{"compound": "CH3CH(CH3)OH adsorbed on the MeCp-precovered Rh(111) surface (1.9 MeCp/nm²)", "system": "1.57 nm² of surface per periodic cell", "method": "rev-vdW-DF2", "remark": "this method missed its lab check on clean surfaces; the clean surface's cell may differ in width; it binds differently on the clean surface", "change in adsorbate binding energy from the clean surface (positive = weakened, negative = strengthened) [eV]": 0.12}
{"compound": "Ru(CH2CHCHCH2)(PhEt) adsorbed on Ru(0001) precovered with 7.5 O per nm²", "system": "1.59 nm² cell, PhEt: ethylbenzene", "method": "optB88-vdW//rev-vdW-DF2", "remark": "the same calculation in rev-vdW-DF2 missed its lab check on clean surfaces; an adsorbate's ring lies on the surface, and has nearly left its metal; an adsorbed state may be short-lived; a bond is so stretched that an adsorbate may be little more than its pieces", "change in adsorbate binding energy from the clean surface (positive = weakened, negative = strengthened) [eV]": 1.00}